{"compound": "copper cobalt tin selenide", "space_group": "I-4, No. 82", "method": "r2SCAN", "dNN(Co–Se) [Å]": 2.40, "dNN(Cu–Se) [Å]": 2.41, "dNN(Sn–Se) [Å]": 2.59}
{"compound": "Tl2CsPBr6", "space_group": "R3m, No. 160", "method": "r²SCAN+rVV10", "dNN(P–Br) [Å]": 2.42, "dNN(Tl–Br) [Å]": 3.07, "dNN(Cs–Br) [Å]": 3.74}
{"compound": "ErYCBr2", "space_group": "P3m1", "method": "r²SCAN+rVV10", "dNN(Er–C) [Å]": 2.51, "dNN(Y–C) [Å]": 2.53, "dNN(Er–Br) [Å]": 2.86, "dNN(Y–Br) [Å]": 2.89}
{"compound": "Ga16Pd7Zr6", "space_group": "Fm-3m, No. 225", "method": "r2SCAN", "dNN(Pd–Ga) [Å]": 2.54, "dNN(Zr–Ga) [Å]": 2.82}
{"compound": "Sr2CrBr6", "space_group": "P21/c", "method": "r²SCAN+U+rVV10", "dNN(Cr–Br) [Å]": 2.54, "dNN(Sr–Br) [Å]": 3.09}
{"compound": "Ga2NiMgLa", "space_group": "Imm2, No. 44", "method": "r2SCAN", "dNN(Ni–Ga) [Å]": 2.36, "dNN(Mg–Ni) [Å]": 2.54, "dNN(La–Ga) [Å]": 3.21}
{"compound": "Cs2B12I12", "space_group": "R-3", "method": "r²SCAN+rVV10", "minimum B–B interatomic distance [Å]": 1.78, "dNN(B–I) [Å]": 2.17, "dNN(Cs–I) [Å]": 3.85}
{"compound": "Zn2Au2Cu5", "space_group": "C2, No. 5", "method": "r2SCAN", "minimum Cu–Cu interatomic distance [Å]": 2.53, "dNN(Cu–Zn) [Å]": 2.58, "dNN(Cu–Au) [Å]": 2.60, "dNN(Au–Zn) [Å]": 2.62}
{"compound": "ThCe2Na3Se6", "space_group": "C2/m, No. 12", "method": "r²SCAN+rVV10", "dNN(Th–Se) [Å]": 2.93, "dNN(Ce–Se) [Å]": 3.00, "dNN(Na–Se) [Å]": 3.00}
{"compound": "GaIrNb6", "space_group": "Pm-3, No. 200", "method": "r2SCAN", "minimum Nb–Nb interatomic distance [Å]": 2.53, "dNN(Nb–Ir) [Å]": 2.87, "dNN(Nb–Ga) [Å]": 2.89}
{"compound": "Sr3Si5", "space_group": "Fdd2, No. 43", "method": "r2SCAN", "minimum Si–Si interatomic distance [Å]": 2.36, "dNN(Sr–Si) [Å]": 3.19}
{"compound": "SnInSe3", "space_group": "P-31m, No. 162", "method": "r²SCAN+rVV10", "dNN(Sn–Se) [Å]": 2.55, "dNN(In–Se) [Å]": 2.81}
{"compound": "L10 ZnPd", "space_group": "P4/mmm, No. 123", "method": "r2SCAN", "dNN(Pd–Zn) [Å]": 2.64}
{"compound": "ordered Sr0.5Ca0.5YSe2", "space_group": "P2/m, No. 10", "method": "r²SCAN+rVV10", "dNN(Y–Se) [Å]": 2.87, "dNN(Ca–Se) [Å]": 2.96, "dNN(Sr–Se) [Å]": 3.01}
{"compound": "YLa2Se3", "space_group": "P-3m1, No. 164", "method": "r²SCAN+rVV10", "dNN(Y–Se) [Å]": 2.89, "dNN(La–Se) [Å]": 3.01}
{"compound": "Zn2Zr4C", "space_group": "Fd-3m, No. 227", "method": "r2SCAN", "dNN(Zr–C) [Å]": 2.33, "dNN(Zr–Zn) [Å]": 2.75}
{"compound": "Bi2InAu9", "space_group": "P-1, No. 2", "method": "r2SCAN", "minimum Au–Au interatomic distance [Å]": 2.76, "dNN(Au–In) [Å]": 2.79, "dNN(Au–Bi) [Å]": 2.96}
{"compound": "CrZn2Cs2Te4", "space_group": "C2/m, No. 12", "method": "r²SCAN+rVV10", "dNN(Zn–Te) [Å]": 2.63, "dNN(Cr–Te) [Å]": 2.81, "dNN(Cs–Te) [Å]": 3.80}
{"compound": "Ga4Au2Ba3", "space_group": "C2/m, No. 12", "method": "r2SCAN", "minimum Ga–Ga interatomic distance [Å]": 2.49, "dNN(Au–Ga) [Å]": 2.60, "dNN(Ba–Au) [Å]": 3.51}
{"compound": "Ga3CuSc2", "space_group": "Fmmm, No. 69", "method": "r2SCAN", "dNN(Cu–Ga) [Å]": 2.40, "dNN(Sc–Ga) [Å]": 2.92}
{"compound": "CaSb3Se6", "space_group": "P21/m, No. 11", "method": "r²SCAN+rVV10", "dNN(Sb–Se) [Å]": 2.63, "dNN(Ca–Se) [Å]": 3.01}
{"compound": "Ag2RhBr6", "space_group": "P-31m", "method": "r²SCAN+rVV10", "dNN(Rh–Br) [Å]": 2.49, "dNN(Ag–Br) [Å]": 2.79}
{"compound": "KBaBiPoO6", "space_group": "P21/m", "method": "r2SCAN", "dNN(Po–O) [Å]": 2.05, "dNN(Bi–O) [Å]": 2.24, "dNN(Ba–O) [Å]": 2.83, "dNN(K–O) [Å]": 2.88}
{"compound": "WHf3Ca3N8", "space_group": "R-3m, No. 166", "method": "r2SCAN", "dNN(W–N) [Å]": 2.06, "dNN(Hf–N) [Å]": 2.20, "dNN(Ca–N) [Å]": 2.46}
{"compound": "C2H6N3O4PS", "space_group": "Cc, No. 9", "method": "r²SCAN+rVV10", "dNN(H–N) [Å]": 1.01, "dNN(H–O) [Å]": 1.02, "dNN(C–H) [Å]": 1.09, "dNN(C–N) [Å]": 1.29, "dNN(P–O) [Å]": 1.51, "dNN(C–S) [Å]": 1.74}
{"compound": "K2ZnCr4O14·2H2O", "space_group": "P-1, No. 2", "method": "r2SCAN", "dNN(O–H) [Å]": 0.98, "dNN(Cr–O) [Å]": 1.59, "dNN(Zn–O) [Å]": 2.05, "dNN(K–O) [Å]": 2.76}
{"compound": "SrNi3C4O12", "space_group": "R32, No. 155", "method": "r²SCAN+U", "dNN(C–O) [Å]": 1.27, "dNN(Ni–O) [Å]": 2.01, "dNN(Sr–O) [Å]": 2.46}
{"compound": "VBa2I6", "space_group": "P21/c, No. 14", "method": "r²SCAN+U+rVV10", "dNN(V–I) [Å]": 2.85, "dNN(Ba–I) [Å]": 3.44}
{"compound": "Sc3Cu4Si4", "space_group": "Immm", "method": "r2SCAN", "dNN(Cu–Si) [Å]": 2.24, "dNN(Sc–Si) [Å]": 2.86, "dNN(Sc–Cu) [Å]": 2.91}
{"compound": "Rh2MoV", "space_group": "Cmmm, No. 65", "method": "r2SCAN", "dNN(Mo–Rh) [Å]": 2.70, "dNN(V–Rh) [Å]": 2.70}
{"compound": "Rh4Zn3Sn", "space_group": "P4/mmm", "method": "r2SCAN", "dNN(Rh–Zn) [Å]": 2.61, "dNN(Rh–Sn) [Å]": 2.66}
{"compound": "Ag2YTbSe4", "space_group": "Cmm2, No. 35", "method": "r2SCAN", "dNN(Ag–Se) [Å]": 2.71, "dNN(Tb–Se) [Å]": 2.86, "dNN(Y–Se) [Å]": 2.86}